LaMnAs (P4/nmm), (100) surface, 4.0 Å film
functional: PBE
remark: doubtful
density of states within about 0.2 eV of the Fermi level: 0.314 states/eV per atom
spin polarisation near the Fermi level: 19.21 %

GaLi2PTe(110) slab (P4/mmm, #123), slab thickness = 10.2 Å
functional: PBEsol
density of states within about 0.2 eV of the Fermi level: 0.248 states/eV per atom

SnZrSe4 (C2/m, #12)
functional: r²SCAN+rVV10
density of states within about 0.2 eV of the Fermi level: 0.155 states/eV per atom

Pd2InSb, (100) film, about 8 Å thick (on the ordered crystal's own axes), with Au for the outermost In
functional: PBE
density of states within about 0.2 eV of the Fermi level: 0.607 states/eV per atom

Fe2GeSi (P21), (100) surface, 4.6 Å film
functional: LDA
density of states within about 0.2 eV of the Fermi level: 0.709 states/eV per atom
spin polarisation near the Fermi level: -32.18 %
largest spin moment on one atom: 2.224 μB

MnZn (Pm-3m)
functional: PBEsol
density of states within about 0.2 eV of the Fermi level: 0.517 states/eV per atom
mean Fermi velocity: 3.066 10⁵ m/s
largest spin moment on one atom: 2.766 μB
expt.: Mn0.50Zn0.50 (alloy, β1, CsCl type, Pm-3m): ordered moment = 3.4 μB (for Mn, canted, total Mn moment, neutron diffraction)

FeNi, (101) film, thickness ≈ 10 Å
functional: PBE
density of states within about 0.2 eV of the Fermi level: 0.862 states/eV per atom
spin polarisation near the Fermi level: -54.41 %
largest spin moment on one atom: 2.719 μB

titanium disulphide (TiS2) (P-3m1, #164)
functional: LDA
remark: doubtful
density of states within about 0.2 eV of the Fermi level: 0.213 states/eV per atom

CuAu2 (P-3m1, #164)
functional: WC
density of states within about 0.2 eV of the Fermi level: 0.297 states/eV per atom
mean Fermi velocity: 11.14 10⁵ m/s

InC (P63/mmc, #194)
functional: r2SCAN
density of states within about 0.2 eV of the Fermi level: 0.426 states/eV per atom
mean Fermi velocity: 6.330 10⁵ m/s

cupric selenide (CuSe) (P63/mmc, #194), (10-10) facet, slab thickness = 10.1 Å
functional: PBE
density of states within about 0.2 eV of the Fermi level: 0.768 states/eV per atom

Co2ZrSi2 (I4/mmm)
functional: WC
density of states within about 0.2 eV of the Fermi level: 0.514 states/eV per atom